Calculated properties

With r2SCAN+rVV10, we obtain for the band of the O-H stretch of weakly hydrogen-bonded OH bonded to Si (the lower in wavenumber of 2 such; one mode per cell) at the reacting site after the step O-SiMe3* + [AlMe2(OiPr)]2 → O-Al2Me3(OiPr)2* + SiMe4 (earlier: SiMe3(NMe2) binds at O-H and loses NMe2 as HNMe2) on α-cristobalite SiO$_{2}$(101) with a single-silanol density of 4.9 nm⁻² (in-plane cell area of 1.6 nm²) (remark: such values missed their lab check in r2SCAN+rVV10; the product may have lower forms; rough for a hydrogen-bonded group) a Morse estimate of the anharmonic vibrational wave number of 3511 1/cm.
With PBEsol, we obtain for a single Cr adatom on Rh(111) (remark: the same calculation in r2SCAN+rVV10 missed its lab check on metal adatoms; functionals disagree on its spin) an adatom binding energy relative to the free atom (negative = bound) of -3.593 eV.
With rev-vdW-DF2, we obtain for SiH$_{2}$Cl$_{2}$* dissociation to SiHCl$_{2}$* and H* on the Ni/Si-terminated NiSi(111) surface at a preadsorbed CO coverage of 8.6 nm⁻² (in-plane cell area 1.16 nm²) (remark: not checked against measurements; the surface itself rearranges; the layer rearranges into a higher form than its reference, and a lower one may exist) a reaction energy at infinite separation of the adsorbed species of -0.14 eV.
Calculations on sphalerite-type GaN with Ca and Nb occupying 8.33% and 4.17% of the cation sublattice, respectively (fully relaxed, single Ga$_{42}$Ca$_{4}$Nb$_{2}$N$_{48}$ SQS) with r2SCAN (remark: not checked against measurements) yield a relative energy with respect to the wurtzite phase of 67.5 meV per formula unit.
With r2SCAN+rVV10//rev-vdW-DF2, we obtain for CHOH adsorbed on Ru(0001) precovered with 2.0 CH2CHCHCH2 per nm² (1.02 nm² cell) (remark: the same calculation in rev-vdW-DF2 missed its lab check on clean surfaces; an adsorbed state may be short-lived) a formation energy taking CH$_{4}$(g), H$_{2}$O(g) and H$_{2}$(g) as reference states of 1.41 eV and an adsorption energy relative to that on the clean surface (positive = destabilized) of 0.22 eV.
With PW6B95-D3(BJ)//ωB97X-D3(BJ), we obtain for the gas-phase protolysis NiH(tmeda)Cl + H2 → NiH2(tmeda) + HCl (tmeda: tetramethylethylenediamine) (remark: the same calculation in ωB97M-V missed its lab check on transition metals' reaction enthalpies; a ground state's spin is unsure) a heat of reaction ΔH at 298 K of 139.3 kJ mol⁻¹.
Calculations on a C atom (bonded to 2 H, C and P) of intact adsorbed BuPO3H2 on a-Al$_{2}$O$_{3}$ with OH coverage of 7.2 nm⁻² (surface coverage 0.45 nm⁻²) with r2SCAN ΔSCF on r2SCAN+rVV10 geometries (remark: not checked against measurements; one small patch, and a learned potential made the glass; the surface is metastable, as it has a lower form) yield a core-level C 1s binding-energy shift (relative to C bonded to 2 H, C and P in gaseous BuPO3H2) of -0.16 eV, an initial-state part of the C 1s shift (relative to C bonded to 2 H, C and P in gaseous BuPO3H2) of 0.52 eV and a final-state (screening) part of the C 1s shift (relative to C bonded to 2 H, C and P in gaseous BuPO3H2) of -0.68 eV.
Calculations on an O atom (bonded to 2 Ga and 2 Zn; 3.15 Å from the defect) at interstitial H (charge +1; as a hydroxyl; nearest metals Zn at 2.4 Å, Ga at 2.5 Å, Ga at 2.8 Å, Ga at 2.8 Å and Ga at 2.9 Å) in a-Ga-Zn-O (cation ratio Ga:Zn = 2:1) with HSE06 on r2SCAN geometries (remark: such values missed their lab check; a learned potential made the glass; includes a lasting rearrangement of the glass; the sign means little, as η is near 1) yield a ¹⁷O quadrupole coupling constant (C_Q) of 4.16 MHz.
Calculations on a substrate-free Hf$_{0.5}$Zr$_{0.5}$O$_{2}$ film 6 cation layers thick, cut parallel to the (101) plane of the tetragonal P42/nmc crystal (Miller indices for a 3.6 × 3.6 × 5.2 Å cell, alternating Hf and Zr planes, unpassivated, 1 Ca_Hf + 1 V_O per 45 Å² cell, dopants in the surface cation layer) with one-shot HSE06 on r2SCAN+rVV10 orbitals and geometries (remark: not checked against measurements; the doped film is only metastable) yield an E$_{sol}$(Ca) per Ca, rocksalt CaO absorbed, monoclinic HfO$_{2}$ expelled of -1.674 eV per Ca.
With r2SCAN, we obtain for the Y-N pair ($\mathrm{Y_{Hf}}$–$\mathrm{N_{O}}$) in polar orthorhombic HfO$_{2}$ (Pca2$_{1}$, orthorhombic) (charge 0, at a 3-fold site of O, C1 symmetry, atom: the defect's N, with 1 O, 3 Hf and 1 Y as neighbours) a maximum eigenvalue of the atom's 3×3 on-site Hessian block (all other atoms frozen) of 26.3 eV/Å², a middle eigenvalue of the on-site force-constant matrix with all other atoms held fixed of 13.8 eV/Å² and an on-site force constant along the softest direction (all other atoms fixed) of 9.33 eV/Å².
With rev-vdW-DF2, we obtain for the surface reaction SiH$_{3}$N(C(CH$_{3}$)(NCH(CH$_{3}$)$_{2}$))(CH(CH$_{3}$)$_{2}$)(ads) → SiH$_{2}$N(C(CH$_{3}$)(NCH(CH$_{3}$)$_{2}$))(CH(CH$_{3}$)$_{2}$)(ads) + H(ads) on CoSi$_{2}$(110) with Co/Si termination (remark: not checked against measurements; a lower, chelated state may have been missed) a reaction energy at infinite separation of the adsorbed species of -1.43 eV.
Calculations on an ordered monolayer of the amine C12H27N (R-NH2 → RNH2*, R = dodecyl) on clean Ni(111) single-crystal surface (5.5 molecules per square nanometre, with 2 in the computational cell) with rev-vdW-DF2 yield a number of gauche defects in the tails of 0 per cell, an average number of molecule–surface bonds of 1 per molecule and a mean molecule–substrate nitrogen–nickel bond distance of 2.05 angstrom.
Calculations on the complex of two manganese atoms replacing two copper atoms in CuAl$_{2}$ intermetallic (I4/mcm, tetragonal) (θ-phase, 96 lattice sites per supercell, pair distance 2.33 Å on sites nominally 2.40 Å apart, sharing 4 host neighbours, AFM-coupled moments) with r2SCAN (remark: the functionals find different magnetic states) yield a Mn magnetic moment of 2.58 μB.
With PBEsol, we obtain for the band of the Si-N stretch of NH2 bonded to Ru and Si (one mode per cell) at the reacting site after the step Ru(chd)(CO)3 → Ru(chd)(CO)2* + CO (chd = 1,3-cyclohexadiene) on β-Si$_{3}$N$_{4}$(0001) surface terminated with 6.0 NH$_{2}$ and 6.0 NH per nm² (in-plane cell area of 1.5 nm²) (remark: the product may have lower forms) a ⟨d⟩ of the stretching bonds of 1.787 angstrom.
Calculations on the reaction Pt(acac)2(g) + 6 HCOOH(g) → Pt(s) + 16 CO(g) + 13 H2(g) (acac: acetylacetonate) with CCSD(T) with measured sublimation enthalpies yield a heat of reaction at 298 K (ΔH) of 11.02 eV.
With B2GP-PLYP-D3(BJ)//ωB97X-D3(BJ), we obtain for the gas-phase dissociative ionization e⁻ + ReO(NMe2) → ReO + NMe2⁺ (rearranged) + 2 e⁻ (remark: not checked against measurements; a ground state's spin is unsure; lacks the spin-orbit correction) a minimum energy thermochemically required for the reaction at 0 K of 9.84 eV.